DFT results

HSE06 predicts that Pd3Ag (space group P63/mmc) (remark: doubtful: it includes the strain energy of another functional's geometry) has an enthalpy of formation of -0.05 eV/atom.
GGA-PBEsol gives Cu4Al (space group P21/m) a V/N of 11.8 Å³ per atom.
HSE06 gives a (001) slab of UPb2TeO8 (space group P21/c) (film thickness 7.9 Å) an electron affinity χ of 3.04 eV.
HSE06 predicts that Li4Ti4Pt4Al3Ga (space group I4mm) has a density of electronic states g(E) within roughly 0.4 eV on either side of the Fermi level of 0.336 states/eV per atom.
GGA-PBEsol predicts that Ti4MnIr (space group P4/mmm) has a lattice parameter along the a axis of 3.022 Å, a c-axis lattice parameter of 9.478 Å, a volumetric mass density of 8.416 g cm⁻³, a mean NN distance of 2.605 Å and a smallest interatomic separation of 2.556 Å.
r²SCAN predicts that a (11-20) slab of MgCd2STe2 (space group P3m1) (film thickness 11.0 Å) has an electron affinity χ of 3.86 eV.
PBEsol+U predicts that CuZrF6 (space group C2/m) (remark: doubtful) has an orientationally averaged effective hole mass (harmonic average) of 1.393 m_0.
r²SCAN predicts that Pb5CdS6 (space group P-3m1) has a V/N of 25.5 Å³ per atom.
r²SCAN+rVV10 gives Co6BSn2 (space group Fm-3m) a density of electronic states g(E) within roughly 0.2 eV on either side of the Fermi level of 0.646 states/eV per atom, a spin polarization around the Fermi energy of -49.36 % and a largest atomic spin magnetic moment of 0.730 μB.
vdW-DF-cx gives a C_N center (site 1 of 2) in In3N2As (space group P3m1) (substituted fraction x = 1/8) a density of electronic states g(E) within roughly 0.4 eV on either side of the Fermi level of 0.121 states/eV per atom.
HSE12s gives a (100) slab of Sr2ZnWO6 (space group I4/m) (film thickness 8.3 Å) a calculated smallest direct gap of 4.003 eV.
HSE06 gives Mg4STe3 (space group Cm) a calculated bandgap energy of 2.63 eV.
LAK predicts that PdPt3Sn8 (space group Pm-3m) (remark: doubtful: it includes the strain energy of another functional's geometry) has an enthalpy of formation of -0.29 eV/atom.
r²SCAN predicts that a (100)-oriented film of InP (about 14 Å thick, with arsenic in place of the outermost phosphorus) has an electron affinity χ of 3.91 eV.
GGA-PBEsol predicts that a (100) film of W3Al8 (about 13 Å thick ({320} on the underlying tetragonal axes), with Co for the outermost Al) has a work function of 4.53 eV.
mTASK predicts that a two-dimensional (2D) nanosheet of ZrCl (space group P-3m1) (3 layers thick) has a density of electronic states g(E) within roughly 0.2 eV on either side of the Fermi level of 0.506 states/eV per atom.
vdW-DF2 gives Sc3Cu3SeS5 (space group P31m) a V/N of 20.5 Å³ per atom.
HSE06 gives a (010) slab of ScGaN2 (space group C2/m) (film thickness 7.7 Å) (remark: doubtful: the cell's symmetry or starting geometry may have kept it from a lower structure) a calculated smallest direct gap of 1.355 eV.
HSE06 predicts that InGaP2 (space group Cmmm) has a calculated bandgap energy of 1.88 eV. When InGaP2 (phase not stated) is measured, the band gap is 1.86 eV (lattice-matched to GaAs; varies with ordering).
GGA-PBEsol predicts that a Si_i^{0} center in ZrTiCu2Si4 (space group P4mm) (32-atom supercell, referenced to the pure elements) has a defect formation enthalpy ΔHf of 0.90 eV.
GGA-PBEsol gives the (010) surface of AuGaSe2 (space group Pna21) (8.5 Å film) an electron affinity χ of 3.89 eV.
LDA predicts that ScAlGe (space group C2/m) has a density of electronic states g(E) within roughly 0.2 eV on either side of the Fermi level of 0.416 states/eV per atom.
MACE-MPA-0 (machine-learned potential) predicts that Hf2PdP2 (space group P63/mmc) has a Hill-averaged shear modulus GH of 49.91 GPa, a Hill Young's modulus EH of 137.2 GPa, a C11 of 256.3 GPa, a C12 of 197.3 GPa, a C13 of 145.1 GPa and a C33 of 198.4 GPa.
TPSS predicts that Ta2WPt (space group Ama2) has a density of electronic states g(E) within roughly 0.4 eV on either side of the Fermi level of 0.984 states/eV per atom.